Simulation summary

With PET-OMAD-S+D3(BJ) (machine-learned potential), we obtain for InSbSe2Te in R3m an isotropic shear modulus μ (Hill approximation) of 21.34 GPa, a Young's modulus (Voigt–Reuss–Hill average) of 56.47 GPa, an elastic stiffness constant C$_{11}$ of 85.56 GPa, an elastic stiffness constant C$_{12}$ of 40.87 GPa, an elastic stiffness constant C$_{13}$ of 38.54 GPa and an elastic stiffness constant C$_{33}$ of 74.21 GPa.
With SevenNet-0 (machine-learned potential), we obtain for monoclinic hafnium zirconium nitride HfZr$_2$N$_3$ in P2/m an isotropic shear modulus μ (Hill approximation) of 98.41 GPa, a Young's modulus (Voigt–Reuss–Hill average) of 262.9 GPa, a ν$_H$ of 0.336, a longitudinal wave velocity of the polycrystalline aggregate of 6.573 km/s, a polycrystalline shear wave velocity of 3.268 km/s and a Debye characteristic temperature from elastic data of 475.5 K.
With DFT-r2SCAN, we obtain for orthorhombic ordered Ga$_{0.5}$Al$_{0.5}$N in Pmn2$_1$ an isotropic shear modulus μ (Hill approximation) of 123.0 GPa, a Young's modulus (Voigt–Reuss–Hill average) of 307.3 GPa, a ν$_H$ of 0.249, an empirically predicted hardness H$_V$ of 18.57 GPa and a longitudinal wave velocity of the polycrystalline aggregate of 8.799 km/s.
With MACE-MPA-0 (machine-learned potential), we obtain for tetragonal manganese cobalt arsenide MnCoAs in P4/nmm an isotropic shear modulus μ (Hill approximation) of 52.55 GPa, a Young's modulus (Voigt–Reuss–Hill average) of 137.3 GPa, an elastic stiffness constant C$_{11}$ of 178.3 GPa, an elastic stiffness constant C$_{12}$ of 56.79 GPa, an elastic stiffness constant C$_{13}$ of 92.06 GPa and an elastic stiffness constant C$_{33}$ of 258.9 GPa.
Calculations on monoclinic In$_2$GeSiO$_7$ in Cm with SevenNet-0 (machine-learned potential) yield an isotropic shear modulus μ (Hill approximation) of 48.07 GPa, a Young's modulus (Voigt–Reuss–Hill average) of 128.8 GPa, a ν$_H$ of 0.340, a longitudinal wave velocity of the polycrystalline aggregate of 6.194 km/s, a polycrystalline shear wave velocity of 3.051 km/s and a Debye characteristic temperature from elastic data of 434.5 K.
With PET-MAD-S 1.6 (machine-learned potential), we obtain for hexagonal CdZnPF in P-6m2 an isotropic shear modulus μ (Hill approximation) of 29.04 GPa, a Young's modulus (Voigt–Reuss–Hill average) of 77.07 GPa, an elastic stiffness constant C$_{11}$ of 115.1 GPa, an elastic stiffness constant C$_{12}$ of 63.95 GPa, an elastic stiffness constant C$_{13}$ of 38.63 GPa and an elastic stiffness constant C$_{33}$ of 155.5 GPa.
Calculations on rhombohedral Zn$_2$HfGeO$_6$ in R3 with SevenNet-l3i5 (machine-learned potential) yield an isotropic shear modulus μ (Hill approximation) of 82.34 GPa, a Young's modulus (Voigt–Reuss–Hill average) of 215.8 GPa, an elastic stiffness constant C$_{11}$ of 330.9 GPa, an elastic stiffness constant C$_{12}$ of 154.6 GPa, an elastic stiffness constant C$_{13}$ of 125.2 GPa and an elastic stiffness constant C$_{33}$ of 258.2 GPa.
Calculations on monoclinic potassium gallium niobium oxide K$_8$GaNbO$_8$ in C2/m with SevenNet-l3i5 (machine-learned potential) yield an isotropic shear modulus μ (Hill approximation) of 8.82 GPa, a Young's modulus (Voigt–Reuss–Hill average) of 23.45 GPa, a ν$_H$ of 0.330, a longitudinal wave velocity of the polycrystalline aggregate of 3.581 km/s, a polycrystalline shear wave velocity of 1.805 km/s and a Debye characteristic temperature from elastic data of 219.9 K.